DFT results

crystal, symmetry, case, functional, electron affinity χ [eV], observed
α-quartz silicon(IV) oxide, -, "(0001) facet, slab thickness = 7.3 Å", DFT-r2SCAN, 4.45, SiO2 (amorphous): electron affinity 0.9 eV (298 K)
ScCuS2, "P3m1, trigonal", "(11-20) facet, slab thickness = 9.3 Å", LAK, 3.70, -